DFT results

HSE (33% exchange) defect energies with mass action predicts that ZnTe, doped with 10^17.8 cm⁻³ P, grown at 900 °C with anion share 0.35 (remark: in holes, at the solubility limit) has a base-10 logarithm of the doping limit per cm³ of 19.28.

r²SCAN gives BaLuCu$_{4}$ (No. 191) a total magnetic moment per atom of 0.0 Bohr magnetons per atom.

r²SCAN gives HfPt$_{2}$ (No. 139) an average volume per atom of 17 A^3/atom.

HSE06 trap levels in a multiphonon trap-assisted tunnelling and Tsu-Esaki device model gives F (CN = 3) next to Y in HfO$_{2}$ (t = 2 nm) on a SiO$_{2}$ IL (t$_{IL}$ = 1.4 nm, dipole = +0.2 V) a log10(J$_{gate}$ in A/cm2) of -3.70.